| formula | space group | case | functional | remark | result |
|---|---|---|---|---|---|
| Ga2Al3As2SbP2 | Cm | - | rSCAN | - | computed E$_{gap}$ 1.15 eV |
| rhombohedral Zn$_2$KBO$_3$Cl$_2$ | R32 | substitutional S on the Cl site, 1 in 8 | MACE-MPA-0 (machine-learned potential) | - | substitution energy 3.07 eV |
| trigonal SnSi$_3$C$_4$(11$\bar{2}$0) surface | P3m1 | 8.0 Å film | DFT (r2SCAN) | doubtful: it includes the strain energy of another functional's geometry | surface energy γ 2.16 J/m2 |
| rhombohedral TaHfC$_2$(11$\bar{2}$0) surface | R$\bar{3}$m | 9.6 Å film | DFT-PBEsol | - | density of states N(E) averaged over approximately E$_F$ ± 0.2 eV 0.366 states/eV per atom |
| cubic ZnMgRb$_2$H$_6$ | Fm$\bar{3}$m | - | DFT (r2SCAN) | doubtful: it includes the strain energy of another functional's geometry | alloy formation enthalpy from the Pm$\bar{3}$m parent compounds RbMgH$_3$ and RbZnH$_3$ 8.247 meV per atom |
| AgTaS3 | Cmcm | Zr substituting for Ta, 1 in 6 | SevenNet-l3i5 (machine-learned potential) | - | substitution energy -1.16 eV |
| Ru2PtCoAl2 | P4mm | (110) surface, 6.2 Å film | DFT (r2SCAN) | - | density of states N(E) averaged over approximately E$_F$ ± 0.2 eV 0.610 states/eV per atom; spin polarization P close to the Fermi level -0.59 %; largest atomic spin magnetic moment 1.953 μB |
| wurtzite aluminum phosphide | - | neutral antisite Al on the P sublattice, 36-atom cell | DFT-PBEsol | doubtful: the moment doesn't fit the electron count, so bands are partly filled on this k-mesh | total spin moment m$_s$ of the cell 0.500 μB; largest atomic spin magnetic moment 0.052 μB |
| tetragonal FeMn | P4/mmm | - | DFT-PBEsol | doubtful | computed E$_{gap}$ 0.00 eV |
| vacancy-ordered double perovskite rubidium hexachlorotitanate(111) surface | - | 5.9 Å film | SCAN | - | computed E$_g$^dir 2.609 eV |
| monoclinic Al$_5$Cd | P2/m | - | WC | - | computed E$_{gap}$ 0.00 eV |
| monoclinic GeSiS$_2$O$_2$ | C2 | - | GW (G0W0 from PBE) | - | computed E$_{gap}$ 4.91 eV |